Calculated properties

LAK on r2SCAN geometries run on amorphous form of InGaZnO4, O atom (bonded to 2 In and 1 Ga at 1.85 to 2.13 Å), undefected host, quenched structure no. 5 (remark: such values missed their lab check; a learned potential made the glass) finished: ¹⁷O QCC (C_Q) = 4.76 MHz
LAK on r2SCAN geometries run on amorphous In-Ga-Zn-O (In:Ga:Zn = 1:3:2), O atom (bonded to 2 In, 1 Ga and 1 Zn; 2.34 Å from the defect) at interstitial H (charge +1; as a hydroxyl; nearest metals Ga at 2.4 Å, Zn at 2.6 Å, In at 2.6 Å, Ga at 2.7 Å and Zn at 2.9 Å) (remark: such values missed their lab check; a learned potential made the glass; the sign means little, as η is near 1) finished: ¹⁷O QCC (C_Q) = -3.21 MHz
DFT (r2SCAN) run on amorphous In-Ga oxide (In:Ga = 3:1), O atom (bonded to 2 In and 1 Ga; to 3 In and 1 Ga without the defect; 2.39 Å from the defect) at an O vacancy (charge 0; the missing O was bonded to 4 In; nearest metals In at 1.9 Å, In at 2.1 Å, In at 2.3 Å, In at 3.0 Å and Ga at 3.2 Å) (remark: such values missed their lab check; a learned potential made the glass; it may ionize in a larger cell) finished: ¹⁷O QCC (C_Q) = 4.23 MHz, asymmetry parameter η of the electric field gradient tensor = 0.25
LAK on r2SCAN geometries run on amorphous In-Ga-Zn-O (In:Ga:Zn = 3:1:2), O atom (bonded to 2 In, 1 Ga and 1 Zn; to 1 In, 1 Ga and 1 Zn without the defect; 3.27 Å from the defect) at an O vacancy holding one H (charge +1; as H on metal; the missing O was bonded to 3 In; nearest metals In at 2.0 Å, In at 2.3 Å, In at 2.5 Å, Zn at 3.6 Å and In at 3.7 Å) (remark: such values missed their lab check; a learned potential made the glass) finished: ¹⁷O QCC (C_Q) = -3.29 MHz
LAK on r2SCAN geometries run on amorphous In-Ga-Zn-O (In:Ga:Zn = 2:2:1), O atom (bonded to 2 Ga and 1 Zn at 1.84 to 1.92 Å), undefected host, quenched structure no. 1 (remark: such values missed their lab check; a learned potential made the glass) finished: ¹⁷O QCC (C_Q) = 4.65 MHz
HSE06 on r2SCAN geometries run on amorphous In-Ga-Zn oxide (In:Ga:Zn = 4:2:3), O atom (bonded to 3 Ga; 3.73 Å from the defect) at an O vacancy holding two H (charge 0; as two H on metals; the missing O was bonded to 3 In and 1 Zn; nearest metals Zn at 2.1 Å, In at 2.2 Å, In at 2.3 Å, In at 2.5 Å and Zn at 3.1 Å) (remark: such values missed their lab check; a learned potential made the glass) finished: ¹⁷O QCC (C_Q) = 4.97 MHz
HSE06 on r2SCAN geometries run on amorphous In-Ga-Zn-O (In:Ga:Zn = 2:1:1), O atom (bonded to 4 In; 2.70 Å from the defect) at an O vacancy (charge +2; the missing O was bonded to 3 In and 1 Zn; nearest metals Zn at 2.1 Å, In at 2.2 Å, In at 2.8 Å, In at 2.9 Å and Ga at 3.1 Å) (remark: such values missed their lab check; a learned potential made the glass; includes a lasting rearrangement of the glass) finished: ¹⁷O QCC (C_Q) = 3.43 MHz
LAK on r2SCAN geometries run on amorphous In-Ga-Zn oxide (In:Ga:Zn = 1:1:4), O atom (bonded to 1 In, 1 Ga and 1 Zn; to 1 In, 1 Ga and 2 Zn without the defect; 3.41 Å from the defect) at interstitial H (charge -1; as H on metal; nearest metals Zn at 1.7 Å, In at 1.9 Å, Zn at 2.5 Å, In at 2.9 Å and Zn at 3.2 Å) (remark: such values missed their lab check; a learned potential made the glass; usually not the lowest form at this charge) finished: ¹⁷O QCC (C_Q) = 3.87 MHz
LAK on r2SCAN geometries run on amorphous In-Ga-Zn-O (In:Ga:Zn = 1:2:1), O atom (bonded to 3 Ga; 3.87 Å from the defect) at an O vacancy holding one H (charge -1; as H on metal; the missing O was bonded to 3 Ga; nearest metals In at 1.6 Å, Zn at 1.7 Å, In at 2.6 Å, Ga at 2.7 Å and Zn at 3.9 Å) (remark: such values missed their lab check; a learned potential made the glass; metals trap two of the electrons, and in HSE06 such forms are almost never as stable as charge +1) finished: ¹⁷O QCC (C_Q) = 5.76 MHz
DFT (r2SCAN) run on amorphous In-Ga-Zn-O (In:Ga:Zn = 2:3:1), O atom (bonded to 1 In, 1 Ga and 1 Zn at 1.82 to 2.13 Å), undefected host, quenched structure no. 2 (remark: such values missed their lab check; a learned potential made the glass) finished: ¹⁷O QCC (C_Q) = 3.97 MHz, asymmetry parameter η of the electric field gradient tensor = 0.74
LAK on r2SCAN geometries run on amorphous In-Ga-Zn oxide (In:Ga:Zn = 3:1:1), O atom (bonded to 1 In, 1 Ga and 2 Zn; 2.85 Å from the defect) at an O vacancy (charge 0; the missing O was bonded to 3 In and 1 Ga; nearest metals Ga at 1.6 Å, In at 1.8 Å, In at 2.4 Å, In at 2.7 Å and In at 3.4 Å) (remark: such values missed their lab check; a learned potential made the glass) finished: ¹⁷O QCC (C_Q) = -2.29 MHz
LAK on r2SCAN geometries run on Ga-Zn-O in the amorphous phase (Ga:Zn at. ratio 1:2), O atom (bonded to 4 Zn; 3.17 Å from the defect) at an O vacancy (charge +2; the missing O was bonded to 1 Ga and 3 Zn; nearest metals Ga at 2.1 Å, Zn at 2.2 Å, Zn at 2.4 Å, Zn at 3.1 Å and Zn at 3.1 Å) (remark: such values missed their lab check; a learned potential made the glass) finished: ¹⁷O QCC (C_Q) = 1.89 MHz